Calculated properties

AlIn3N4 (Cm); HSE06; valence-band N_v*K* at the HSE06 level: 1.6; m_h* in the lightest direction (HSE06): 0.45 m_e; maximum effective mass of holes over all directions with the HSE06 hybrid functional: 2.70 m_e; minimum vertical separation between the two highest valence bands near the VBM (HSE06): 0.03 eV; assured HSE06 complexity factor for holes: 1.6; assured hole density-of-states effective mass (HSE06): 1.32 m_e
Cd2MgO4Zn (Imma); HSE06; valence-band N_v*K* at the HSE06 level: 4.8; m_h* in the lightest direction (HSE06): 0.65 m_e; maximum effective mass of holes over all directions with the HSE06 hybrid functional: 1.46 m_e; minimum vertical separation between the two highest valence bands near the VBM (HSE06): 0.00 eV; assured HSE06 complexity factor for holes: 3.7; assured hole density-of-states effective mass (HSE06): 2.17 m_e